Computed values

At the HSE06, with a whole hole level, La₂SBr₂ (R3̄m) (element: S, hole: whole) shows a first inflection point of the S K-edge (HSE06) of 2469.4 eV, a S K-edge first-peak energy (HSE06) of 2470.1 eV, a first-peak cross-section of the S K-edge XANES (HSE06) of 0.115 Mb and an energy of the strongest S K-edge peak (HSE06) of 2472.8 eV.